Crystal  Case  Functional  Remark  Result
am-InGaZnO4  defect-free, quenched sample 8  LAK ΔSCF on r2SCAN geometries  such values missed their lab check; a learned potential made the glass  Δ[EB(O 1s) − EB(In 3d)] (mean binding energies, relative to crystalline In2O3) 0.16 eV; shift of the average ΔBE (O 1s − Ga 2p) from its value in crystalline β-Ga2O3 -0.18 eV; Δ[EB(O 1s) − EB(Zn 2p)] (mean binding energies, relative to crystalline ZnO) -0.23 eV
amorphous indium gallium oxide with an atomic In:Ga ratio of 1:1  defect-free, quenched sample 4  LAK ΔSCF on r2SCAN geometries  such values missed their lab check; a learned potential made the glass  Δ[EB(O 1s) − EB(In 3d)] (mean binding energies, relative to crystalline In2O3) 0.11 eV; shift of the average ΔBE (O 1s − Ga 2p) from its value in crystalline β-Ga2O3 -0.25 eV